Simulation summary

Compound; Symmetry; Case; Theory; Remark; Result
low-density a-InGaZnO4 (ρ = 5.53 g/cm³); -; "In atom (bonded to 6 O; 3.71 Å from the defect) at an O vacancy holding one H (charge +1; as H on metal; the missing O was bonded to 1 In and 2 Zn; nearest metals Zn at 1.5 Å, Zn at 1.6 Å, In at 2.5 Å, Ga at 2.9 Å and Zn at 3.4 Å)"; HSE06 on r²SCAN geometries; "such values missed their lab check, which had only other elements; a learned potential made the glass; the sign means little, as η is near 1"; ¹¹⁵In nuclear quadrupole coupling constant (C_Q) 161 MHz
o-ZrO2 (Pca2₁, polar); -; (001) film, biaxial strain ε = -2%, uniform switching, tetragonal pathway; r²SCAN+rVV10; -; "mean anion–cation relative displacement 0.611 angstrom; Z* of an anion averaged over its travel -2.04 e"
RhSi; P213, No. 198; unsupported nanowire of diameter 0.75 nm with its axis along [111], made, 28 atoms per unit cell, composition Rh14Si14, T = 300 K, transport along the wire axis; RPBE on rescaled r²SCAN geometries; "not checked against measurements; partly reconstructed from the ideal cut; gapped, so only thermal carriers conduct and the value is very unsure"; "conductance in the ballistic limit 0.212 G₀; specific ballistic conductance Gb/A 0.0361 ×10¹⁵ S/m²; specific ballistic conductance (G/A) divided by its bulk value 0.344; σ/σ_bulk (same constant τ) 0.115"
elementary step NiCl2* + H* → NiCl* + HCl* on Al/Ni-terminated NiAl(110); -; -; r²SCAN+rVV10//rev-vdW-DF2; the same calculation in rev-vdW-DF2 missed its lab check; activation energy relative to the separately adsorbed reactants 1.71 eV
the reaction RhCl(PF3)2* + AlH2* → Rh(PF3)2* + AlH2Cl* on Al/Rh-terminated RhAl(110); -; -; r²SCAN+rVV10//rev-vdW-DF2; this method puts whole depositions too far uphill; reaction energy at infinite separation of the adsorbed species -1.55 eV
Si0.5Ge0.5(100)-(2×1) with one H per dimer atom; -; etch step (*Ge)(*GeH)(*Si)SiH + H2O(g) → (*Ge)(*Si)SiH(OH) + *GeH2 (H2O breaking the Si-Ge dimer bond), reactant-state bonds at one Si centre: r(Si–H) = 1.49 Å, r(Si–Si) = 2.36 Å, r(Si–Ge) = 2.40/2.45 Å, cell area = 1.22 nm²; r²SCAN+rVV10; "not checked against measurements; one random arrangement of the alloy"; "E_ads of the reactant prior to reaction (more negative = stronger binding) -0.19 eV; reaction energy relative to the separated reactants -0.73 eV; best-site reaction energy, ΔEr, with the separated reactants as the zero of energy -0.79 eV"
amorphous In-Zn mixed oxide with a molar In-to-Zn ratio of 1:3; -; "In atom (bonded to 6 O; 3.34 Å from the defect) at an O vacancy holding one H (charge -1; as H on metal; the missing O was bonded to 3 In and 1 Zn; nearest metals In at 1.7 Å, Zn at 2.0 Å, Zn at 2.2 Å, Zn at 2.7 Å and Zn at 3.0 Å)"; LAK on r²SCAN geometries; "such values missed their lab check, which had only other elements; a learned potential made the glass; it may ionize in a larger cell; metals trap two of the electrons, and in HSE06 such forms are almost never as stable as charge +1"; ¹¹⁵In nuclear quadrupole coupling constant (C_Q) 142 MHz
the aqueous cleavage of the In-P bond of In(OH)2(H2O)-PH2 (a cluster model of InP) by HCl; -; 3 further explicit waters, etchant at 1 mol/L, its parts already together, a path on which the metal first binds the new group; PBE0-D3(BJ)/SMD//B3LYP-D4; "this method missed its lab check; includes the metal's uptake of water; the metal may hold too few waters"; "ΔGRC relative to isolated reactants (T = 25 °C) -50.5 kJ/mol; ΔG of TS1 for In-Cl bond formation at 25 °C with respect to the separate reactants -36.5 kJ/mol; G_rel of the 1st intermediate (intact bond, new metal-bound group other than H2O, T = 25 °C, referenced to separated reactants) -79.1 kJ/mol; relative Gibbs energy of TS2 (hydrogen transfer, 25 °C, separated reactants as zero) 3.7 kJ/mol; Gibbs energy of the 2nd intermediate with respect to the infinitely separated reactants at 25 °C (bond retained, new group other than water coordinated to the metal) -28.3 kJ/mol; Gibbs free energy of TS3 (In-P bond cleavage) relative to the separated reactants at 25 °C -22.2 kJ/mol"
beta-LiSn; I41/amd, No. 141; after r2SCAN structural relaxation; GGA-PBEsol; -; "G/A (ballistic) across (001) 0.370 ×10¹⁵ S/m²; G/A (ballistic) across (100) 0.362 ×10¹⁵ S/m²; G/A (ballistic) across (110) 0.383 ×10¹⁵ S/m²; G/A (ballistic) across (101) 0.364 ×10¹⁵ S/m²; G/A (ballistic) across (111) 0.383 ×10¹⁵ S/m²"
Ta + OH dissociation channel of the isolated Ta(OH) molecule; -; -; ωB97M-V//ωB97X-D3(BJ); "not checked against measurements; includes a large, rough spin-orbit shift; an atom's spin-orbit lowering may be too small"; ΔE_diss(0 K) 4.68 eV
am-Ga2O3; -; "Ga atom (bonded to 4 O; 3.86 Å from the defect) at an O vacancy holding one H (charge +1; as H on metal; the missing O was bonded to 3 Ga; nearest metals Ga at 1.8 Å, Ga at 2.0 Å, Ga at 2.3 Å, Ga at 3.1 Å and Ga at 3.2 Å)"; LAK on r²SCAN geometries; "such values missed their lab check; a learned potential made the glass"; gallium-71 quadrupolar coupling C_Q 6.1 MHz
C-covered NbSi2(10-12) surface with Si termination (atomic C adlayer); -; surface cell area 1.53 nm²; r²SCAN+rVV10//rev-vdW-DF2; "not checked against measurements; the surface itself rearranges"; "average formation energy per adsorbate at a coverage of 2.0 nm⁻², relative to gas-phase CH4 and H2 2.08 eV; average formation energy per adsorbate at a coverage of 3.9 nm⁻², relative to gas-phase CH4 and H2 2.25 eV; average formation energy per adsorbate at a coverage of 10.4 nm⁻², relative to gas-phase CH4 and H2 2.37 eV"
gaseous PH(CF3); -; name: hydrido(trifluoromethyl)phosphorus; ωB97M-V//ωB97X-D3(BJ); -; "P(3p) character of the attached electron's orbital at the anion's equilibrium geometry 91 %; root-mean-square radius of the excess electron's orbital at the optimized anion geometry 1.6 angstrom"
In-Ga-Zn oxide (amorphous, 4:2:3 metal atomic ratio); -; O atom (bonded to 3 In and 1 Zn at 1.99 to 2.28 Å), no defects, quench #4; HSE06 on r²SCAN geometries; "such values missed their lab check; a learned potential made the glass"; ¹⁷O QCC (C_Q) 2.20 MHz
aqueous Si(OH)-O at a corner of the cage Si4O6, whose other corners bear H; -; reactant, before attack at the bond written as a dash; ωB97M-V/SMD//B3LYP-D4; -; "Wiberg bond order between the central Si and the leaving O 0.69; q_IAO(central Si) 1.95 e; IAO charge on the leaving O -1.02 e; HOMO level -12.014 eV; LUMO level (possibly a diffuse orbital) 0.717 eV"
amorphous Si3N4 with 4.3 NH2 and 4.3 NH per nm²; -; trichloro(cyclopentadienyl)hafnium adsorbed, 1.16 nm² cell, gas at 10 Pa; transition-state theory on r²SCAN+rVV10; "not checked against measurements; one patch of a glass that a learned potential made; the slab has a lower form"; log10(θ) at adsorption-desorption equilibrium for the intact molecule, 250 °C, reactions ignored -2.6
otherwise H-covered 4H-SiC(000-1) with bilayer steps; -; "reaction SiF4(g) → SiF3* + F* (dissociative adsorption; SiF3 goes to the C atom and F to the Si atom) at an atom of a step's edge and a top atom bonded to it (bare Si and bare C), 2.62 nm² cell"; r²SCAN+rVV10; not checked against measurements; reaction energy from separated reactants to product -3.53 eV
wurtzite Al0.67Sc0.33N(0001) film sandwiched between two Pt(111) electrodes under short-circuit boundary conditions; -; 8 cation planes thick, ordered alloy with zigzag chains of the rarer cation, fcc Pt strained to fit the film, abrupt single-domain model, with Al in place of all the outermost cations at its top interface, polarized toward the top interface; TASK on r²SCAN+rVV10 geometries; not checked against measurements; top-interface CBO shift from the stoichiometric-interface value -0.32 eV
abstraction reaction GaF3 + CH3 → GaF2 + CH3F in the gas phase; -; -; transition-state theory with Eckart tunneling on ωB97M-V//ωB97X-D3(BJ); -; "log10 of the per-collision reaction probability at 100 °C in the high-pressure limit -18.6; log10 of the per-collision reaction probability at 200 °C in the high-pressure limit -15.3; log10 of the per-collision reaction probability at 300 °C in the high-pressure limit -13.2; log10 of the per-collision reaction probability at 400 °C in the high-pressure limit -11.6"
amorphous In-Ga-Zn oxide (In:Ga:Zn = 1:1:4); -; "O atom (bonded to 3 Zn; 3.17 Å from the defect) at an O vacancy (charge +2; the missing O was bonded to 1 In and 3 Zn; nearest metals Zn at 1.9 Å, Zn at 2.1 Å, In at 2.2 Å, Zn at 2.5 Å and Zn at 3.6 Å)"; r²SCAN; "not checked against measurements; a learned potential made the glass; without the cell's charged background, about 0.2 eV higher per unit of positive charge; with the core hole its sign may differ"; "initial-state O 1s binding energy relative to the average for oxygen in the defect-free film -0.13 eV; initial-state oxygen 1s core-electron binding energy minus that of the same atom without the defect 0.21 eV"
displacement of 2 H2O from [Mg(H2O)6]²⁺(aq) by C2O4²⁻(aq) to form [Mg(C2O4)(H2O)4](aq); -; ligand, in any protonation state: oxalate; PBE0-D3(BJ)/SMD//B3LYP-D4 with 12 explicit outer waters; "the same calculation in ωB97M-V/SMD missed its lab check; the method's mean absolute error on like measurements is 2.2 log units"; binding constant expressed as log10 K at 25 °C 7.1
Zn–Lu pair (neutral atoms, isolated); -; zero of energy at infinitely separated atoms, lowest electronic state obtained; scalar-relativistic r²SCAN; not checked against measurements; "V(r = 2.4 Å) 0.187 eV; V(r = 2.6 Å) -0.242 eV; V(r = 2.8 Å) -0.404 eV"
AlAs; -; Ru_i; r²SCAN; "the spin is unsure; a lower state may be missing"; "no. of unpaired electrons for defect charge +2 0.0; no. of unpaired electrons for defect charge +1 1; no. of unpaired electrons for defect charge 0 2; Ru site-projected magnetic moment inside the PAW augmentation sphere, defect charge +1 0.77 μ_B; Ru site-projected magnetic moment inside the PAW augmentation sphere, defect charge 0 1.48 μ_B"
reaction of SiHF2-H with F⁻ in water that breaks the Si–H bond; -; extra explicit waters: 3, etchant: 1 M, mechanism: associative; LC-ωPBE-D3(BJ)/SMD//B3LYP-D4; this method missed its lab check; "ΔGRC relative to isolated reactants (T = 25 °C) 28.8 kJ/mol; ΔG(separated reactants → intermediate adduct) at 25 °C -13.3 kJ/mol; Gibbs energy of the second transition state relative to the separated reactants (Si-O forms, Si-H breaks and 3 H transfers, 25 °C) 77.2 kJ/mol; G_rel of the product complex (25 °C, reference: infinitely separated reactants) -102.4 kJ/mol"
reaction Mo((CH3)3CN)2(N(CH3)2)2* → Mo((CH3)3CN)2(CH3NCH2)(N(CH3)2)* + H* on Mo(110) precovered with 4.6 H per nm²; -; surface cell area 1.75 nm²; optB88-vdW//rev-vdW-DF2; the same calculation in rev-vdW-DF2 missed its lab check on clean surfaces' barriers; "transition-state energy relative to the adsorbed reactant 0.45 eV; transition-state energy relative to the gas-phase reactant -4.17 eV; transition-state energy relative to that on the clean surface, both referenced to the gas phase 0.03 eV"
Cu2O(100) with 5.6×10¹⁴ cm⁻² bridging OH (copper native oxide model); -; reaction Ru(tmm)(CO)3 → Ru(tmm)(CO)2* + CO (Ru(tmm)(CO)3 = tricarbonyl(trimethylenemethane)ruthenium), 1.43 nm² supercell, gas pressure 10 Pa; transition-state theory on rev-vdW-DF2//r²SCAN+rVV10; "this method missed its lab check on sticking probabilities; the saddle may be that of another motion"; "log10 of the net rate per site in s⁻¹ at 150 °C, ignoring competing reactions -12.9; log10 of the net rate per site in s⁻¹ at 250 °C, ignoring competing reactions -10.7; log10 of the net rate per site in s⁻¹ at 350 °C, ignoring competing reactions -9.2; log10 of the net rate per site in s⁻¹ at 450 °C, ignoring competing reactions -8.1"
CH4 + holey h-BN system (one molecule on a free-standing single layer, six atoms of one ring removed, 6 rim atoms bearing one H apiece); -; in its physisorption well on the way in; r²SCAN+rVV10; -; "longest C-H bond length in the molecule 1.090 Å; maximal single-atom displacement in the host sheet 0.25 angstrom; net spin magnetisation 0.00 μ_B"
the reaction C2H2* → 2 CH* on Ni(111); -; -; RPBE//rev-vdW-DF2; -; "transition-state energy relative to the adsorbed reactant 1.09 eV; transition-state energy relative to the gas-phase reactant -0.90 eV"
S solute atom at the Σ3 (112) symmetric tilt grain boundary about [1-10] in fcc Rh; -; ground-state interstitial site, Γ = 1/0.71 atoms/nm²; r²SCAN; this method missed its lab check; ΔE_seg (bulk Rh substitutional reference, negative = exothermic segregation) -1.24 eV
amorphous Ga-Zn mixed oxide with a molar Ga-to-Zn ratio of 1:1; -; "Ga atom (bonded to 4 O; to 5 O without the defect; 3.51 Å from the defect) at an O vacancy holding one H (charge +1; as H on metal; the missing O was bonded to 1 Ga and 3 Zn; nearest metals Zn at 1.7 Å, Zn at 1.8 Å, Zn at 2.6 Å, Ga at 3.2 Å and Ga at 3.2 Å)"; r²SCAN; "such values missed their lab check; a learned potential made the glass; includes a lasting rearrangement of the glass"; "gallium-71 quadrupolar coupling C_Q -21.7 MHz; asymmetry parameter η of the electric field gradient tensor 0.57"
amorphous In-Ga mixed oxide with a molar In-to-Ga ratio of 2:1; -; "In atom (bonded to 5 O; to 4 O without the defect; 3.71 Å from the defect) at an O vacancy holding one H (charge -1; as H on metal; the missing O was bonded to 2 In and 1 Ga; nearest metals In at 1.4 Å, In at 1.9 Å, Ga at 2.2 Å, In at 3.4 Å and In at 3.4 Å)"; LAK on r²SCAN geometries; "such values missed their lab check, which had only other elements; a learned potential made the glass; metals trap two of the electrons, and in HSE06 such forms are almost never as stable as charge +1"; ¹¹⁵In nuclear quadrupole coupling constant (C_Q) 223 MHz
Li–Be pair (neutral atoms, isolated); -; zero of energy at infinitely separated atoms, lowest electronic state obtained; scalar-relativistic MP2; not checked against measurements; "V(r = 1.2 Å) 5.826 eV; V(r = 1.3 Å) 4.571 eV; V(r = 1.4 Å) 3.456 eV; V(r = 1.5 Å) 2.566 eV; V(r = 1.6 Å) 1.875 eV; V(r = 1.8 Å) 0.987 eV"